Calculated properties

At the r2SCAN+U level, Ra2CeUO6 (Fm-3m, #225) shows an energy above hull of 0.0 meV/atom and a density of 8.43 g/cm³.

According to r2SCAN, KNa2SbF6 (R3) has an electrons per atom (filled shells, K 3p) of 6.0, a band centre from the valence band top (filled shells, K 3p) of -11.43 eV, an electrons per atom (filled shells, Sb 5s) of 1.7, a band centre from the valence band top (filled shells, Sb 5s) of -5.46 eV, an electrons per atom (filled shells, Sb 5p) of 1.2 and a band centre from the valence band top (filled shells, Sb 5p) of -4.19 eV.

At the r2SCAN+rVV10 level, La6As5P (C2/m) shows a formation energy of -1.83 eV per atom.

According to r2SCAN, Mg2NiCu5 (P4/mmm, #123) has a resistivity times mean free path along worst axis of 8.86 ×10⁻¹⁶ Ω m².

At the r2SCAN level, MgZr5In3 (P63/mcm, #193) shows a resistivity times mean free path along worst axis of 43.1 ×10⁻¹⁶ Ω m².

According to r2SCAN, Ni8Pt6Al (P-1, #2) has a plasma frequency of 4.25 eV, a rms Fermi velocity of 3.07 ×10⁵ m/s, a resistivity times mean free path of 11.4 ×10⁻¹⁶ Ω m², a lowest plasma frequency of 4.17 eV, a highest plasma frequency of 4.35 eV and a resistivity times mean free path along best axis of 10.6 ×10⁻¹⁶ Ω m².

According to r2SCAN+U shifted to the HSE06 gap, Ba2LaMoO6 (C2/m, #12) has a refractive index at 589 nm (at 26° from a) of 2.24, a refractive index at 589 nm (at 18° from b) of 2.26 and a refractive index at 589 nm (at 54° from c) of 2.32.

At the r2SCAN level, Ta5VMo6 (Immm) shows a width of hyperbolic range of 0.00 eV and a mean interband ε2 from 800 to 2500 nm of 31.

According to r2SCAN+U, Pr3Mn2Sb3O14 (R-3m, #166) (remark: 4f levels left out) has an energy above hull of 0.0 meV/atom, a density of 6.41 g/cm³, a net moment without 4f moments of 0.00 μB per formula unit and a formation energy with spin-orbit coupling of -2.547 eV/atom.

At the r2SCAN level, KNa3Ag2As2 (Pm, #6) shows a formation energy of -0.46 eV per atom.

According to HSE06, Ba2Hf3O8 (C2/m, #12) has a computed band gap of 5.70 eV.

At the r2SCAN+U level, Na2LiTiF6 (P21/c, #14) shows a hole mass (at 7° from c) of 40 m_e.

According to r2SCAN+U, Ti4V(PO4)6 (R-3, #148) has an other spins edge below the valence band top of 1.83 eV and an other spins edge above the conduction band bottom of 0.04 eV.

According to r2SCAN+U, Fe6OF11 (Amm2, #38) has a shear modulus of 34.5 GPa, a Young's modulus of 94.1 GPa, a Poisson ratio of 0.36, a density of 4.31 g/cm³, a hydrostatic bulk modulus of 114 GPa and a universal anisotropy index of 2.0.

At the r2SCAN level, Sr2CuZnO2Se2 (P3m1, #156) shows a net magnetic moment of 0.08 μB per atom.

According to r2SCAN, Ca2Pt4CuGe3 (P-4m2, #115) has an interband ε2 (0.5 eV) of 61, an interband ε2 (0.75 eV) of 41, an interband ε2 (1 eV) of 25, an interband ε2 (1.25 eV) of 25, an interband ε2 (1.5 eV) of 25 and an interband ε2 (2 eV) of 13.

According to HSE06, BaCuTiSe3 (Cmcm, #63) has a computed band gap of 1.35 eV.

At the r2SCAN level, Ca2WO5 (P21/c, #14) shows a volume of 12.8 Å³ per atom.

At the r2SCAN level, RbKTlCl3 (P21/m, #11) shows a r2SCAN gap without the coupling of 3.45 eV.

According to r2SCAN, La4Zn (I4/mmm) has a computed band gap of 0.00 eV.

At the r2SCAN level, FrY(BH4)4 (I41/a, #88) shows a hole mass (in the ab plane) of 9.5 m_e and a hole mass (along c) of 11 m_e.

According to r2SCAN, MnPd3Pt12 (P4/mmm, #123) has a magnetisation of 0.079 T and a spin polarisation at Fermi level of -13 %.

At the HSE06 level, Na5Co2O5 (C2/c, #15) shows a computed least direct gap of 3.03 eV.

According to r2SCAN+U, Ba2ScUO6 (Fm-3m) has a mean electron effective mass of 3.10 electron masses.

At the r2SCAN+rVV10 level, Hg6TiAs4Cl7 (Pa-3, #205) shows an energy above hull of 0.0 meV/atom, a cohesive energy of 2.54 eV/atom, a density of 6.74 g/cm³ and a formation energy with spin-orbit coupling of -0.830 eV/atom.

According to r2SCAN, YbNi4P2 (P42/mnm) has a permittivity at 633 nm (ε1) of -3.9 and a permittivity at 633 nm (ε2) of 14.

According to r2SCAN, Hf2CuBi3 (P-4m2, #115) has a bulk modulus of 88 GPa.

According to r2SCAN+rVV10, Ba4InI2Br (P2/m, #10) has a quadrupole coupling size (Br) of 33.3 MHz and a highest NQR line (Br) of 17.8 MHz.

At the r2SCAN level, the 99Ru Mössbauer spectrum of TiRuAs (Ima2, #46) shows a mean isomer shift against Ru metal of -0.46 mm/s.

According to r2SCAN, Sc2ZnGa9 (P4/mmm) has a mean Bader basin volume (Sc) of 11.4 Å³, a mean Bader basin volume (Zn) of 14.5 Å³ and a mean Bader basin volume (Ga) of 18.5 Å³.

At the r2SCAN+rVV10 level, Rb3Nd2TmTe6 (C2/m, #12) shows a hole mass (along a) of 0.39 m_e, a hole mass (along b) of 0.39 m_e and a hole mass (normal to the ab plane) of 2.4 m_e.

At the r2SCAN level, SrTiNbIr2 (I-4m2, #119) (remark: metallic, and in good metals electrons carry most of the heat) shows a bulk over shear modulus of 2.92, a longitudinal sound speed of 4.52 km/s, a transverse sound speed of 2.19 km/s, a mean sound speed of 2.46 km/s, a Debye temperature of 266 K and a minimum lattice thermal conductivity of 0.66 W/(m K).